First-principles data

Compound; Symmetry; System; Theory; Remark; Result
Ba2Ti7O16; R-3; electrons; HSE06 + SOC; The electrons are so heavy that they may hop rather than move in bands, which the calculation assumes; "600 K Seebeck coefficient when doped to 1e+18 carriers per cubic centimeter -853 μV/K; 600 K Seebeck coefficient when doped to 1e+19 carriers per cubic centimeter -655 μV/K; 600 K Seebeck coefficient when doped to 1e+20 carriers per cubic centimeter -456 μV/K; 600 K Seebeck coefficient when doped to 1e+21 carriers per cubic centimeter -257 μV/K"
Ca2AlF7; Pnma; holes; HSE06 + SOC; The holes are so heavy that they may hop rather than move in bands, which the calculation assumes; "300 K Seebeck coefficient when doped to 1e+18 carriers per cubic centimeter 795 μV/K; 300 K Seebeck coefficient when doped to 1e+19 carriers per cubic centimeter 596 μV/K; 300 K Seebeck coefficient when doped to 1e+20 carriers per cubic centimeter 397 μV/K; 300 K Seebeck coefficient when doped to 1e+21 carriers per cubic centimeter 194 μV/K"
Cu2MnCr3Se8; R-3m; -; r²SCAN; -; ΔHf -0.70 eV/atom
MnSnGeO6; P4_2nm; -; r²SCAN+U and HSE06; -; wavenumber of the highest-lying longitudinal polar phonon 795 cm^-1
CuScTe2; R3m; -; HSE06 + SOC; -; "intrinsic carrier density at 300 K 7.1e+15 cm^-3; intrinsic carrier density at 600 K 1.1e+18 cm^-3; intrinsic carrier density at 900 K 7.8e+18 cm^-3"
IrSbS4; C2/m; -; r²SCAN+rVV10; -; "average phonon frequency of the Ir atoms 157 cm^-1; average phonon frequency of the Sb atoms 155 cm^-1; average phonon frequency of the S atoms 285 cm^-1"
Ca2ZnBiSb; Cmc2_1; -; r²SCAN+rVV10 and r²SCAN; -; "largest longitudinal component of the piezoelectric stress tensor in any direction 1.28 C/m²; maximum longitudinal piezoelectric strain coefficient 34.5 pC/N; highest shear-mode piezoelectric charge coefficient 38.8 pC/N; hydrostatic charge coefficient dh (absolute value) 14.1 pC/N; maximum longitudinal piezoelectric voltage coefficient g33* 120 mV m/N; (k_t²)_max 12.3 %"
Bi2Ge2Te5; R3m; -; r²SCAN + SOC; The undoped crystal's own electrons and holes change the coefficient by 10 μV/K or more up to 10¹⁹ per cm³ at 300 K, up to 10²⁰ at 600 K and up to 10²⁰ at 900 K, and the second set's often at heavier doping and lower temperature too. Those values, of which some even have their sign reversed, hang on the overlap, and on giving electrons and holes the same relaxation time. r2SCAN can close a real gap. HSE06 gives these bands no gap; "undoped conductivity σ divided by scattering time τ at 300 K 4.8 ×10¹⁸ per Ω m s; undoped conductivity σ divided by scattering time τ at 600 K 8.0 ×10¹⁸ per Ω m s; undoped conductivity σ divided by scattering time τ at 900 K 11 ×10¹⁸ per Ω m s"
CaAgBi; P63mc; -; r²SCAN+rVV10; without LO-TO splitting; highest phonon wavenumber at q = 0 (without LO–TO splitting) 208 cm^-1
SrCaSn2O6; Pmn21; -; r²SCAN; -; "distance to the convex hull 10 meV atom⁻¹; cohesive energy per atom 5.23 eV/atom; theoretical density 5.96 g/cc; spin-orbit-corrected formation energy per atom -2.476 eV/atom"
V2P; Pnma; -; r²SCAN; -; "average linear thermal expansion coefficient at 300 K 8.1 10⁻⁶/K; mean coefficient of linear thermal expansion from 300 to 1000 K 9.1 10⁻⁶/K; full-QHA average linear expansion coefficient α at 300 K 8.4 10⁻⁶/K; electronic part of the thermal expansion 0.1 10⁻⁶/K; average Gruneisen parameter at 300 K 1.79; (∂P/∂T)_V at 300 K 5.2 MPa/K"
BiMg2FeO6; R3; -; r²SCAN+U and HSE06; signs depend on the cell's orientation; "piezoelectric charge constant (d11) 0.5 pC/N; piezoelectric charge constant (d14) 0.0 pC/N; piezoelectric charge constant (d15) -4.6 pC/N; piezoelectric charge constant (d22) -1.5 pC/N; piezoelectric charge constant (d31) 0.8 pC/N; piezoelectric charge constant (d33) -0.5 pC/N"